Simulation summary

Calculations on LaLu2In (space group P4/mmm, #123) with PBEsol yield a lowest optical phonon frequency at Γ (imaginary shown as negative) of 70.11 1/cm.
With PBEsol, we obtain for Ti2ZnAl (space group I4/mmm, #139) (remark: without LO-TO splitting) a highest-frequency Γ mode without LO–TO splitting of 344 1/cm.
Calculations on TiNbMoCu5 (space group P4/mmm) with r2SCAN yield an electronic DOS in a window of about ±0.2 eV centered on the Fermi energy of 0.783 states/eV per atom.
With HSE06, we obtain for La2Ru2GeSi (space group P4mm, #99) (at 4 GPa) a lowest optical phonon frequency at Γ (imaginary shown as negative) of 104.3 1/cm.
Calculations on Sc3As2S (space group Immm, #71) with LDA yield an electronic DOS in a window of about ±0.2 eV centered on the Fermi energy of 0.293 states/eV per atom.
Calculations on ZnAg3Zr4Bi4 (space group I4mm, #107) (on the lattice of Mg3ZnZr4Bi4) with PET-OMat-S (machine-learned potential) yield a lowest optical phonon frequency at Γ (imaginary shown as negative) of 53.54 1/cm.
With HSE06, we obtain for VMoS2Se2 (space group P-6m2, #187) an electronic DOS in a window of about ±0.2 eV centered on the Fermi energy of 0.118 states/eV per atom, a spin polarization P close to the Fermi level of 32.03 % and a maximum local spin moment of 1.162 μB.
With HSE06, we obtain for Cs2ScAlTe4 (space group C2, #5) (+2% biaxial strain in the (001) plane) a calculated VBM–CBM gap of 2.84 eV.
Calculations on PdAg7 (space group Fm-3m) with HSE06 (remark: without LO-TO splitting) yield a highest-frequency Γ mode without LO–TO splitting of 168 1/cm.
Calculations on InAl3Sb4 (space group Pmm2, #25) (-0.8% uniaxial strain along [100]) with vdW-DF2 yield a volume of 33.7 A^3/atom.
With r2SCAN, we obtain for Ga2AlN2P (space group Imm2, #44) (+0.5% biaxial strain in the (100) plane) an E_strained − E_unstrained of 0.682 meV/atom and an average in-plane normal stress (+ tensile, − compressive) of 1.690 GPa.
Calculations on AgSeO3 (space group P21/m, #11) with mBEEF (remark: doubtful) yield a directionally averaged hole effective mass (harmonic mean) of 2.829 m0.